DFT results

With HSE06-D3(BJ)//r²SCAN+rVV10, we obtain for the etch step F2(g) → F (on a further Si and a further Si) + F (on a further Si), with the surface's Si-Si parted (the first reaction of F2 near the Si-Ge back bond of (*Ge)SiF3; once the site has reacted with 2 F2; Ge in place of two of the site's Si neighbours) on dimer-reconstructed Si(100)-(2×1) surface with each dimer atom capped by one F (cell area 1.18 nm²) (remark: not checked against measurements) an adsorption energy before reaction (negative if bound) of -0.05 eV and a reaction energy (from the separated reactants to the product) of -5.47 eV.

Calculations on the reaction O-WF5* + H2O2 → O-WF4(OOH)* + HF (co-reactant's ligand exchange; following O-H* + WF6 → O-WF5* + HF; the grafted W is bonded to one O of the surface) on hydroxylated α-cristobalite SiO$_2$(101) with 4.9 single silanols per nm² (surface supercell of 1.63 nm²) with rev-vdW-DF2//r²SCAN+rVV10 (remark: r2SCAN+rVV10 missed its lab check on barriers; a lower path may exist) yield an activation barrier (from the adsorbed state) of 0.90 eV, a transition-state energy (relative to the separated reactants) of 0.19 eV, a reverse barrier (from the adsorbed products) of 0.01 eV and an overall barrier (largest rise from any state to a later one, desorption included) of 0.99 eV.

Calculations on the gas-phase dissociative ionization e⁻ + Si(nPr)Cl3 → Si(nPr)Cl2 + Cl⁺ + 2 e⁻ with ωB97M-V//ωB97X-D3(BJ) (remark: not checked against measurements) yield a thermochemical threshold energy at 0 K of 17.87 eV.

Calculations on the reaction AsF$_4$(g) + e⁻ → AsF$_3$(g) + F⁻(g) with B2GP-PLYP-D3(BJ)//ωB97X-D3(BJ) (remark: not checked against measurements) yield a thermochemical threshold energy at 0 K of -1.94 eV.